Ni₇Cu₂ (space group P-62m), (10-10) surface, d_slab = 11.7 Å; MACE-MPA-0 (machine-learned potential); E_surf: 1.97 J/m^2
Ba2SrAl2SnO9 (space group P-3m1); r²SCAN; ΔHf: -2.70 eV/atom
Co₂B (space group I4/mcm), antimony substitutional on cobalt, 1-in-16 replacement; PBEsol; substitutional energy: 2.39 eV
HfSn₂Pt₂S₁₀ (space group P3m1), neutral copper interstitial defect, 45 atoms per supercell; DD-r2SCANH; calculated largest energy gap near the Fermi level: 0.461 eV; calculated highest occupied to lowest unoccupied eigenvalue gap: 0.000 eV
Rb₂ZnGe (space group Cmcm); r²SCAN; unit-cell parameter a: 10.96 angstrom; b lattice parameter: 7.899 angstrom; length of lattice vector c: 6.397 angstrom
CdTe (space group Pbca), (100) surface, d_slab = 7.8 Å; HSE06; E_surf: 0.11 J/m^2
TiVMoPt (space group F-43m); PBEsol; incompressibility: 231 GPa
Hf2MnB2 (space group P4/mbm); SevenNet-l3i5 (machine-learned potential); atomic volume: 12.5 A^3/atom
RuNbO4 (space group P-421m); SCAN+rVV10 (remark: doubtful: it includes the strain energy of another functional's geometry); ΔHf: -2.23 eV/atom
ZrVRh₆ (space group P4/mmm), neutral vacancy on the zirconium sublattice, 32 atoms per supercell; r²SCAN; mean density of states in a window of roughly ±0.4 eV centred on EF: 0.869 states/eV per atom
Ba₂Se₃ (space group P-1), (001) surface, d_slab = 6.5 Å; PBEsol; IP: 3.90 eV
BeZn₂Te₃ (space group Imm2), (100) surface, d_slab = 8.4 Å; r2SCAN+rVV10 (remark: doubtful: it includes the strain energy of another functional's geometry); E_surf: 0.46 J/m^2